Simulation summary

HSE06 on r2SCAN+rVV10 geometries predicts that an unsupported (100) nanosheet comprising 6 cationic layers of orthorhombic Pca21-Hf0.5Zr0.5O2 (polar axis c, Hf and Zr in alternate planes, with 3 H2O taken up on each face per 26 Å² cell) (remark: the same calculation in r2SCAN+rVV10 missed its lab check) has a surface energy per unit area (mean of both faces, relative to the crystal and free H2O at 0 K) of -0.32 J m⁻² and a total-energy change on adsorption per H2O added to the pristine slab (negative if stabilizing) of -0.936 eV.
optB88-vdW//rev-vdW-DF2 predicts that the (11-21) surface of VSi2 (vanadium disilicide) (space group P6_222) (outer planes as cut: VSi2/VSi2/VSi/Si at depths of 0.0/0.4/0.7/0.8 Å) (remark: not checked against measurements) has a surface energy per unit area of 1.96 J m⁻².
HSE06 on r2SCAN+rVV10 geometries gives an unsupported (010) nanosheet comprising 6 cationic layers of orthorhombic Pca21-ZrO2 (polar axis c, with 2 × (O replaced by NH) on each face per 27 Å² cell) (remark: not checked against measurements) a surface energy per unit area (mean of both faces, relative to the crystal and free NH3 and H2O at 0 K) of 2.75 J m⁻², an E_rel w.r.t. bulk monoclinic P21/c, NH3(g) and H2O(g) at 0 K of 829.3 meV per cation, a polymorph energy of the bulk from which the slab was cut, measured from the monoclinic (P21/c) bulk of 62.7 meV per cation and an energy of reaction of the bare film with NH3 to release H2O, per O replaced by NH (exothermic if negative) of 0.839 eV.
r2SCAN on r2SCAN+rVV10 geometries gives a free-standing (100)-oriented anatase TiO2 film (I41/amd, 8 cation layers thick) (2×1 cell, with 4 × (O replaced by 2 F) on each face per 72 Å² cell) (remark: not checked against measurements) a surface energy per unit area (mean of both faces, relative to the crystal and free HF and H2O at 0 K) of -0.62 J m⁻², a ΔE per O → 2 F exchange vs. the bare slab (HF in, H2O out, negative if favorable) of -1.576 eV and an absolute difference in E_vac between the top and bottom surfaces of 0.00 eV.